Computed values

MnFe in P4/mmm by LAK -> calculated VBM–CBM gap 0.00 eV